Computed values

When a Si vacancy with added 3 H near the interface of SiO2 on the polar faces of 4H-SiC (4H-SiC(0001) Si-face/SiO2, interface no. 1, 3.2 Å on the semiconductor side) is calculated with DFT-r2SCAN (remark: one site in one model; this method missed its lab check), the C–H bond length in charge state -1 is 1.085 Å, the ωe of the C-H stretch, charge state -1 is 3128 cm⁻¹, the anharmonic carbon-hydrogen stretching wavenumber, charge -1 is 2998 cm⁻¹, the C-D stretch frequency in the harmonic approximation, charge state -1 is 2296 cm⁻¹ and the anharmonic fundamental C–²H stretch wavenumber, charge state -1 is 2226 cm⁻¹.
When gaseous CF3CF=CH2⁻ (doublet, anion of: 2,3,3,3-tetrafluoropropene) is calculated with ωB97X-D3(BJ) (remark: the ion is at best metastable), the C-H bond distance is 1.087 Å, the shortest C–C bond length is 1.411 Å, the longest C–C bond is 1.465 Å, the r_min(C–F bond) is 1.358 Å and the maximum C–F bond length is 1.419 Å.
When gaseous OAc⁻ (singlet, anion of: the neutral radical of the acetato ligand) is calculated with ωB97X-D3(BJ), the C-H bond distance is 1.093 Å, the distance between the C atoms is 1.555 Å and the C-O bond distance is 1.253 Å.
When gaseous CF2=CFCH=CH2 (name: 1,1,2-trifluoro-1,3-butadiene) is calculated with ωB97X-D3(BJ), the C-H bond distance is 1.083 Å, the shortest C–C bond length is 1.329 Å, the longest C–C bond is 1.455 Å, the r_min(C–F bond) is 1.321 Å and the maximum C–F bond length is 1.346 Å.
We ran ωB97X-D3(BJ) on gaseous CHF2OCH3 (name: difluoromethyl methyl ether) and found that its C-H bond distance is 1.091 Å, its r_min(C–O bond) is 1.348 Å, its maximum C–O bond length is 1.434 Å and its C-F bond distance is 1.365 Å.
When a Si dangling bond (backed by two Si and one O) with added CH3 near the interface of HfO2/SiO2 on Si(001) (0.6 Å below the upper SiO2/Si(001) interface (interface 1), in the Si) is calculated with DFT-r2SCAN (remark: one site in one model; this method missed its lab check), the C–H bond length in charge state 0 is 1.094 Å, the ωe of the C-H stretch, charge state 0 is 3034 cm⁻¹, the anharmonic carbon-hydrogen stretching wavenumber, charge 0 is 2907 cm⁻¹, the C-D stretch frequency in the harmonic approximation, charge state 0 is 2227 cm⁻¹ and the anharmonic fundamental C–²H stretch wavenumber, charge state 0 is 2159 cm⁻¹.
We ran ωB97X-D3(BJ) on gaseous C2H3F (name: fluoroethylene) and found that its C-H bond distance is 1.083 Å, its distance between the C atoms is 1.317 Å and its C-F bond distance is 1.346 Å.
We ran ωB97X-D3(BJ) on gaseous CH2=CHCN⁺ (doublet, cation of: acrylonitrile) and found that its C-H bond distance is 1.087 Å, its shortest C–C bond length is 1.387 Å, its longest C–C bond is 1.398 Å and its C-N bond distance is 1.171 Å.